First-principles data

- MgO: DFT-LDA structural energy difference relative to the P63/mmc form -81.57 meV atom⁻¹
- Sn (space group Ia-3, no. 206): SevenNet-l3i5 (machine-learned potential) structural energy difference relative to the P63/mmc form 29.98 meV atom⁻¹
- wurtzite CuBr: PET-MAD-S 1.6+D3(BJ) (machine-learned potential) structural energy difference relative to the P63/mmc form -45.72 meV atom⁻¹
- ZrAs (space group P63/mmc), started as NiAs type: PET-OMat-S (machine-learned potential) structural energy difference relative to the P63/mmc form 38.63 meV atom⁻¹